PBE0-D3(BJ) predicts that the gas-phase reaction AlMeCl2 + H2O → AlCl2(OH) + CH4 has an absolute value of the TS imaginary frequency of 1302 cm^-1, a d(O-H) of the breaking bond in the transition state of 1.213 Å, a d(Al-C) of the breaking bond in the transition state of 2.087 Å, a C···H separation in the TS structure for the nascent bond of 1.463 Å and an Al···O separation in the TS structure for the nascent bond of 1.829 Å.

PBE0-D3(BJ) gives the gas-phase reaction PbH2 → Pb + H2 an absolute value of the TS imaginary frequency of 1787 cm^-1, a d(Pb-H) of the breaking bond in the transition state of 1.933 Å and a transition-state H-H bond length (bond being formed) of 1.181 Å.

PBE0-D3(BJ) gives the gas-phase reaction Zn(NEtMe)2 + H2S → Zn(NEtMe)(SH) + HNEtMe an absolute value of the TS imaginary frequency of 64 cm^-1, a d(S-H) of the breaking bond in the transition state of 1.416 Å, a d(Zn-N) of the breaking bond in the transition state of 1.864 Å, a N···H separation in the TS structure for the nascent bond of 1.769 Å and a Zn···S separation in the TS structure for the nascent bond of 2.946 Å.

PBE0-D3(BJ) gives the gas-phase reaction Ti(NMe2)3(NiPr2) → TiH(NMe2)3 + iPrN=CMe2 an absolute value of the TS imaginary frequency of 74 cm^-1, a d(C-H) of the breaking bond in the transition state of 2.106 Å, a d(Ti-N) of the breaking bond in the transition state of 2.523 Å and a Ti···H separation in the TS structure for the nascent bond of 1.758 Å.

PBE0-D3(BJ) predicts that the gas-phase reaction AlMe3 + H2O → AlMe2(OH) + CH4 has an absolute value of the TS imaginary frequency of 1176 cm^-1, a d(O-H) of the breaking bond in the transition state of 1.180 Å, a d(Al-C) of the breaking bond in the transition state of 2.134 Å, a C···H separation in the TS structure for the nascent bond of 1.489 Å and an Al···O separation in the TS structure for the nascent bond of 1.896 Å.

PBE0-D3(BJ) predicts that the gas-phase reaction SiH3(NSi2H6) + NH3 → SiH3(NH2) + disilazane (NSi2H6: disilylamido) has an absolute value of the TS imaginary frequency of 593 cm^-1, a d(N-H) of the breaking bond in the transition state of 1.131 Å, a d(Si-N) of the breaking bond in the transition state of 2.336 Å, a N···H separation in the TS structure for the nascent bond of 1.498 Å and a Si···N separation in the TS structure for the nascent bond of 1.865 Å.

PBE0-D3(BJ) predicts that the gas-phase reaction Ti(nBu)Cl3 → TiHCl3 + C4H8 (C4H8: 1-butene) has an absolute value of the TS imaginary frequency of 95 cm^-1, a d(C-H) of the breaking bond in the transition state of 1.977 Å, a d(Ti-C) of the breaking bond in the transition state of 2.479 Å and a Ti···H separation in the TS structure for the nascent bond of 1.664 Å.

PBE0-D3(BJ) predicts that the gas-phase reaction BF3 + NH3 → BF2(NH2) + HF has an absolute value of the TS imaginary frequency of 892 cm^-1, a d(N-H) of the breaking bond in the transition state of 1.355 Å, a d(B-F) of the breaking bond in the transition state of 1.796 Å, a F···H separation in the TS structure for the nascent bond of 1.100 Å and a B···N separation in the TS structure for the nascent bond of 1.513 Å.

PBE0-D3(BJ) predicts that the gas-phase reaction Zn(NEt2)2 + H2O → Zn(NEt2)(OH) + HNEt2 has an absolute value of the TS imaginary frequency of 885 cm^-1, a d(O-H) of the breaking bond in the transition state of 1.154 Å, a d(Zn-N) of the breaking bond in the transition state of 1.959 Å, a N···H separation in the TS structure for the nascent bond of 1.377 Å and a Zn···O separation in the TS structure for the nascent bond of 2.091 Å.

PBE0-D3(BJ) predicts that the gas-phase reaction HfCp2(OtBu)2 → HfCp2(OH)(OtBu) + Me2C=CH2 has an absolute value of the TS imaginary frequency of 1707 cm^-1, a d(C-H) of the breaking bond in the transition state of 1.298 Å, a d(O-C) of the breaking bond in the transition state of 2.046 Å and an O···H separation in the TS structure for the nascent bond of 1.341 Å.

PBE0-D3(BJ) gives the gas-phase reaction SbH2(OEt) → SbH2(OH) + C2H4 an absolute value of the TS imaginary frequency of 1538 cm^-1, a d(C-H) of the breaking bond in the transition state of 1.538 Å, a d(O-C) of the breaking bond in the transition state of 1.716 Å and an O···H separation in the TS structure for the nascent bond of 1.148 Å.

PBE0-D3(BJ) gives the gas-phase reaction SiI4 + HF → SiFI3 + HI an absolute value of the TS imaginary frequency of 208 cm^-1, a d(F-H) of the breaking bond in the transition state of 1.039 Å, a d(Si-I) of the breaking bond in the transition state of 2.860 Å, an I···H separation in the TS structure for the nascent bond of 2.017 Å and a Si···F separation in the TS structure for the nascent bond of 1.920 Å.

PBE0-D3(BJ) predicts that the gas-phase reaction InCl2(O2CH) → InHCl2 + CO2 has an absolute value of the TS imaginary frequency of 563 cm^-1, a d(C-H) of the breaking bond in the transition state of 1.479 Å, a d(In-O) of the breaking bond in the transition state of 2.235 Å and an In···H separation in the TS structure for the nascent bond of 1.883 Å.

PBE0-D3(BJ) gives the gas-phase reaction Be(OiPr)2 → Be(OH)(OiPr) + propene an absolute value of the TS imaginary frequency of 1887 cm^-1, a d(C-H) of the breaking bond in the transition state of 1.336 Å, a d(O-C) of the breaking bond in the transition state of 1.963 Å and an O···H separation in the TS structure for the nascent bond of 1.309 Å.

PBE0-D3(BJ) gives the gas-phase reaction PH2(NiPr2) → PH2(NHiPr) + propene an absolute value of the TS imaginary frequency of 1227 cm^-1, a d(C-H) of the breaking bond in the transition state of 1.656 Å, a d(N-C) of the breaking bond in the transition state of 1.701 Å and a N···H separation in the TS structure for the nascent bond of 1.153 Å.

PBE0-D3(BJ) gives the gas-phase reaction RuCp(dmpd) + H2 → RuCpH + Hdmpd (dmpd: 2,4-dimethylpentadienyl) an absolute value of the TS imaginary frequency of 1648 cm^-1, a transition-state H-H bond length (bond being broken) of 1.032 Å, a d(Ru-C) of the breaking bond in the transition state of 3.429 Å, a C···H separation in the TS structure for the nascent bond of 1.457 Å and a Ru···H separation in the TS structure for the nascent bond of 1.708 Å.